| crystal | system | method | average Bader charge per Hf atom [e] |
|---|---|---|---|
| Hf0.5Zr0.5O2 in the polar orthorhombic Pca2_1 structure with La replacing 6.25% and Ce replacing 3.12% of the cations, charge-balanced by vacancies on 1.56% of the O sites | σ = 0, single SQS configuration, Zr15Hf14La2CeO63 | r2SCAN+rVV10 | 2.73 |